Computed values

* amorphous HfO2 with 6.7 F per nm², C atom (bonded to 2 H, C and S) of intact adsorbed EtSH, coverage 0.84 per nm²: r²SCAN ΔSCF on r²SCAN+rVV10 geometries (remark: not checked against measurements; one small patch, and a learned potential made the glass; the surface is metastable, as it has a lower form) core-level C 1s binding-energy shift (relative to C bonded to 2 H, C and S in gaseous EtSH) -0.06 eV, initial-state part of the C 1s shift (relative to C bonded to 2 H, C and S in gaseous EtSH) 0.97 eV, final-state (screening) part of the C 1s shift (relative to C bonded to 2 H, C and S in gaseous EtSH) -1.03 eV
* Ta2N (P-31m, trigonal), interstitial Ir (Ir_{i}) diffusion: r2SCAN Bader charge of Ir (in the lowest state) -1.42 e, magnetic moment of Ir (in the lowest state) 0 μB, relaxation volume (in the lowest state) 18.9 Å³, shortest Ir-Ta distance (in the lowest state) 2.42 Å, shortest Ir-N distance (in the lowest state) 2.64 Å
* α-cristobalite SiO2(101) with 4.9 single silanols per nm², reaction La-O-H* + Zr(NMe2)4 → La-O-Zr(NMe2)3* + HNMe2 (next cycle's ligand exchange; following O-H* + LaCp3 → O-La(C5H5)2* + CpH and then O-La(C5H5)2* + H2O → O-La(C5H5)(OH)* + CpH and then O-La(C5H5)(OH)* + H2O → O-La(OH)2* + CpH; the grafted La is bonded to two O and two OH of the surface), 1.63 nm² cell: transition-state theory on r²SCAN+rVV10 (remark: this method missed its lab check on barriers; a barrierless path may exist; a lower path may exist; other bonds change too; the starting surface has a lower form) log10 of the rate constant of crossing the barrier in s⁻¹ (from the adsorbed state, 100 °C) 0.8, log10 of the rate constant of crossing the barrier in s⁻¹ (from the adsorbed state, 200 °C) 3.1, log10 of the rate constant of crossing the barrier in s⁻¹ (from the adsorbed state, 300 °C) 4.7, log10 of the rate constant of crossing the barrier in s⁻¹ (from the adsorbed state, 400 °C) 5.8
* transition state of the gas-phase protolysis TaH3Cp2 + CH3CH2OH → TaH3(CH3CH2O)Cp + CpH, singlet-state reaction: ωB97X-D3(BJ) Ta-C distance (breaking bond) 2.71 Å, Ta-C Mayer bond order (breaking bond) 0.56, H-O distance (breaking bond) 1.30 Å, H-O Mayer bond order (breaking bond) 0.33, Ta-O distance (forming bond) 2.01 Å, Ta-O Mayer bond order (forming bond) 0.73
* bixbyite In2O3, W_{In}-O_{i} pair, charge +1, C1 symmetry, local vibrational mode: the 2nd highest of 5: r2SCAN (remark: its lab check passed, but had no case like this) harmonic wavenumber 735 cm-1, harmonic wavenumber (¹⁸O in place of ¹⁶O at the defect's O) 725 cm-1, harmonic wavenumber (¹⁸O in place of ¹⁶O at an O 2.39 Å from the defect's O) 718 cm-1
* RuSi (Pm-3m, cubic), pulled along [111] under a steady isostatic pressure of 8 GPa, otherwise free to deform, stress and strain zeroed after pressurization: r2SCAN strain enthalpy (at 1% tensile strain) 0.9 meV/atom, strain enthalpy (at 2.5% tensile strain) 5.7 meV/atom, strain enthalpy (at 5% tensile strain) 22.3 meV/atom, strain enthalpy (at 7.5% tensile strain) 47.8 meV/atom
* reaction Ni(acac)2* + H* → Ni(acac)* + Hacac* on Al-terminated Ni2Al3(10-11), Hacac: acetylacetone (enol), acac: acetylacetonate: harmonic transition-state theory on optB88-vdW//rev-vdW-DF2 (remark: the same calculation in rev-vdW-DF2 missed its lab check on barriers; a much lower path may exist; only an estimate, as no saddle converged) log10 of the forward rate constant in s⁻¹ (200 °C, per site at unit coverages) -21.4, log10 of the forward rate constant in s⁻¹ (300 °C, per site at unit coverages) -15.4, log10 of the forward rate constant in s⁻¹ (400 °C, per site at unit coverages) -11.1, log10 of the backward rate constant in s⁻¹ (300 °C, per site at unit coverages) -17.3
* near-interface H interstitial at Al2SiO5 on GaN(0001), a-Al2SiO5/GaN(0001) (Ga face) interface 1, 1.8 Å into the a-Al2SiO5, 1 O bonded at q = +1, 1 Si bonded at q = -1: HISS (remark: one site in one model; one charge is only metastable; the H stays a proton, with its electrons on the stack's own atoms; its depth differs with its charge; the same calculation in HSE06 missed its lab check) transition level above valence band of GaN (+1/0) 5.10 eV
* θ-Al2O3 (C2/m), Mg on Al's site, charge 0, spin 1/2, on the Al site with 6 O at a mean 1.93 Å, about C1 symmetry, nucleus: Mg with 6 O at 1.96 to 2.12 Å, part of the defect, 2.12 Å from the atom with the most spin: HSE06 (remark: HSE06, which gave the structure, may spread the hole too far; the isotropic part lacks core polarization) isotropic ²⁵Mg hyperfine coupling a 1.83 MHz, axial ²⁵Mg hyperfine coupling b (A∥ = a + 2b) -0.26 MHz
* Pca2_1 Hf0.5Zr0.5O2 (001) slab in vacuum (6 cation layers), polar c axis, alternating Hf and Zr planes, 1 O per 26 Å² cell on each surface replaced by 2 Cl apiece, surfaces labeled by the as-cut polarization: r²SCAN+rVV10 (remark: not checked against measurements; the film left that phase as it relaxed, and what it became depends on the search) excess stress per face along the cell's 5.04 Å edge (positive if tensile) -8.15 N/m, magnitude of the shear excess stress per face along the cell's 5.04 Å edge 0.22 N/m
* reaction RuCp2* → Ru(Cp)* + (Cp)* on Ru(0001): r²SCAN+rVV10//rev-vdW-DF2 (remark: the same calculation in rev-vdW-DF2 missed its lab check; the saddle is mainly another motion than the bond's breaking) energy of the transition state relative to the gas-phase reactant -0.18 eV
* tmm adsorbed on Hf/N-terminated HfN(100), tmm: trimethylenemethane: RPBE//rev-vdW-DF2 (remark: the same calculation in rev-vdW-DF2 missed its lab check) formation energy (against CH4(g) and H2(g)) 3.61 eV